{"formula": "chromium fluoride CrF3", "sg": "R-3c", "case": "NM calculation", "xc": "PBEsol", "energy relative to the ferromagnetic start [meV per Cr atom]": 1492}